Computed values

| crystal | space group | functional | result |
|---|---|---|---|
| Cu2MoO4 | Fddd | r²SCAN | density of states effective mass for electrons 0.96 m₀; CB effective density of states at 300 K 2.4e+19 per cm³; gap to the next-higher conduction band 0.63 eV; effective mass of a hole (m*h) 6.4 m₀; mdh* 15 m₀; valence band effective density of states Nv at 300 K 1.4e+21 per cm³ |
| V3S5 | P1 | r²SCAN | energy separation to the next valence band of the same spin 0.03 eV |
| La3FeO7 | Cmcm | r2SCAN+U | zz component of the Fe electric-field-gradient tensor in its principal axis system 5.47 ×10²¹ V/m²; electric field gradient asymmetry η at the iron nucleus 0.28 |
| RbTmP4O12 | P21/c | r²SCAN | closest P–O contact distance 1.48 angstrom; closest Tm–O contact distance 2.25 angstrom; closest Rb–O contact distance 2.91 angstrom |